When the C vacancy at the Si-core 30° Shockley partial in SiC (space group F-43m) (Burgers vector 1/6⟨112⟩, line along ⟨110⟩, glide plane (111), core structure: glide set, with its core atoms paired along the line, one defect per 12.3 Å of line) is calculated with r2SCAN (remark: this method missed its lab check in Si), the defect–dislocation binding energy at E_F = E_V + 0.49 eV, positive for attraction is 1.00 eV and the defect–dislocation binding energy at E_F = E_V + 1.72 eV, positive for attraction is 2.32 eV.
When interstitial ruthenium atom at a 30° Shockley partial dislocation in Si (space group Fd-3m) (Burgers vector 1/6⟨112⟩, line along ⟨110⟩, glide plane (111), core structure: glide set, with its core atoms paired along the line, one defect per 15.4 Å of line) is calculated with HSE06 on r2SCAN geometries (remark: the same calculation in r2SCAN missed its lab check), the defect–dislocation binding energy for q = 0, positive for attraction is 0.41 eV and the defect–dislocation binding energy for q = -1, positive for attraction is 0.69 eV.
We ran HSE06 on r2SCAN geometries on O interstitial at the As-core Lomer dislocation in gallium arsenide (GaAs) (space group F-43m) (Burgers vector 1/2⟨110⟩, line along ⟨110⟩, glide plane (001), core structure: 5/7 ring, one defect per 16.0 Å of line) (remark: the same calculation in r2SCAN missed its lab check in Si; may be much too strong, as the cell's other dislocations add to the shear; the crystal between the cell's cores is strongly sheared) and found that its defect–dislocation binding energy for q = 0, positive for attraction is 1.39 eV.
We ran r2SCAN on PBEsol geometries on aluminum replacing tantalum at the pure edge (1/2)⟨111⟩ dislocation in Ta (space group Im-3m) (slip vector 1/2⟨111⟩ on (110), line sense along ⟨112⟩, one defect per 8.0 Å of dislocation length) (remark: this method missed its lab check) and found that its defect–dislocation binding energy, positive for attraction is 0.47 eV.
We ran r2SCAN on O interstitial at the As-core 90° Shockley partial dislocation in BAs (space group F-43m) (Burgers vector 1/6⟨112⟩, line along ⟨110⟩, glide plane (111), core structure: glide set, with the double-period reconstruction, one defect per 13.5 Å of line) (remark: this method missed its lab check in Si; the clean core has a lower form, which was corrected for; the core shifts or is rebuilt, so it depends on the defects' spacing; includes the potential of a charged line, which depends on the cell) and found that its defect–dislocation binding energy at E_F = E_V + 0.11 eV, positive for attraction is 2.16 eV and its defect–dislocation binding energy at E_F = E_V + 0.54 eV, positive for attraction is 2.26 eV.
We ran HSE06 on r2SCAN geometries on Zn substituting for Ge at an undissociated screw dislocation in Ge (space group Fd-3m) (Burgers vector 1/2⟨110⟩, line along ⟨110⟩, core structure: glide set, reconstructed with a double period, one defect per 16.1 Å of line) (remark: the same calculation in r2SCAN missed its lab check in Si; an electronic state is unsure) and found that its defect–dislocation binding energy for q = -2, positive for attraction is 0.40 eV.
We ran r2SCAN on Sn_Cd substitutional defect at a 30° Shockley partial with Te core in cadmium telluride (CdTe) (space group F-43m) (b = (1/6)⟨112⟩, line along ⟨110⟩, gliding on (111), most stable core structure found, 18.5 Å of dislocation line per defect) (remark: this method missed its lab check in Si) and found that its defect–dislocation binding energy for q = 0, positive for attraction is 0.45 eV.
We ran PBEsol on silver replacing platinum at the pure edge (1/2)⟨110⟩ dislocation in Pt (space group Fm-3m) (slip vector 1/2⟨110⟩ on (111), line sense along ⟨112⟩, one defect per 9.6 Å of dislocation length) (remark: the same calculation in r2SCAN missed its lab check in other metals) and found that its defect–dislocation binding energy, positive for attraction is 0.26 eV.